r2SCAN predicts that a Zn atom (with a share of the trapped electrons; neighbours O at 1.95, 1.96 and 2.10 Å; nearest metal In at 2.49 Å; 3.08 Å from the defect) at interstitial H (charge -1; as a hydroxyl; nearest metals Ga at 2.3 Å, Zn at 2.5 Å, Zn at 2.6 Å, In at 3.0 Å and Zn at 3.1 Å) in amorphous InGaZnO4 (cooled at 3 K/ps) (remark: not checked against measurements; a learned potential made the glass; it may ionize in a larger cell; metals trap two of the electrons, and in HSE06 such forms are almost never as stable as charge +1; without the cell's charged background, about 0.2 eV higher per unit of positive charge; with the core hole its sign may differ) has an initial-state Zn 1s core-level shift (CLS) from the mean Zn binding energy in the defect-free film of 0.58 eV and a Zn 1s BE shift (initial state only, same atom, defective minus pristine) of 0.18 eV.

r2SCAN on r2SCAN+rVV10 geometries predicts that a surface O atom (bonded to Si; accepting an H bond from N, accepting an H bond from O; 0.1 Å below the adsorbate-free surface's top heavy atom) beside reacted Sn(NMe2)4 (turned into C8H26N4Sn (with H2 from the slab, on O)) on alpha-quartz SiO₂(0001) bearing 9.7 geminal silanol groups per square nanometer (surface concentration Γ = 0.70 nm⁻²) (remark: other products may be lower) has a ground-state partial charge on O from Bader analysis of -1.52 e and a q_Bader(O) with the core hole (hole charge included) of -0.85 e.